{"compound": "AlNb3", "space_group": "#194", "system": "start: r²SCAN", "method": "G0W0 from r2SCAN", "G0W0 quasiparticle lifetime of electrons 2 eV above the Fermi level [fs]": 5.6, "mean free path for inelastic scattering of 2 eV electrons at the G0W0 level [nm]": 1.9, "inelastic lifetime τ of 2 eV holes in the G0W0 approximation [fs]": 3.8, "hot-hole inelastic mean free path λ_h at 2 eV from one-shot GW [nm]": 0.9, "mean free path for inelastic scattering of 5 eV electrons at the G0W0 level [nm]": 0.5}
{"compound": "GaHfGe", "space_group": "#63", "method": "G0W0 from r2SCAN", "G0W0 quasiparticle lifetime of electrons 2 eV above the Fermi level [fs]": 13.3, "mean free path for inelastic scattering of 2 eV electrons at the G0W0 level [nm]": 7.4, "mean free path for inelastic scattering of 5 eV electrons at the G0W0 level [nm]": 1.3, "inelastic lifetime τ of 2 eV holes in the G0W0 approximation [fs]": 8.5, "hot-hole inelastic mean free path λ_h at 2 eV from one-shot GW [nm]": 4.4}
{"compound": "shandite-type Pb2Pd3S2", "method": "G0W0 from r2SCAN", "G0W0 quasiparticle lifetime of electrons 2 eV above the Fermi level [fs]": 10.9, "mean free path for inelastic scattering of 2 eV electrons at the G0W0 level [nm]": 5.5, "mean free path for inelastic scattering of 5 eV electrons at the G0W0 level [nm]": 1.7, "inelastic lifetime τ of 2 eV holes in the G0W0 approximation [fs]": 6.8, "hot-hole inelastic mean free path λ_h at 2 eV from one-shot GW [nm]": 1.07}
{"compound": "AlAu3Cu4", "space_group": "#71", "method": "G0W0 from r2SCAN", "G0W0 quasiparticle lifetime of electrons 2 eV above the Fermi level [fs]": 14.4, "mean free path for inelastic scattering of 2 eV electrons at the G0W0 level [nm]": 18.1, "mean free path for inelastic scattering of 5 eV electrons at the G0W0 level [nm]": 3.4, "inelastic lifetime τ of 2 eV holes in the G0W0 approximation [fs]": 19.5, "hot-hole inelastic mean free path λ_h at 2 eV from one-shot GW [nm]": 2.6}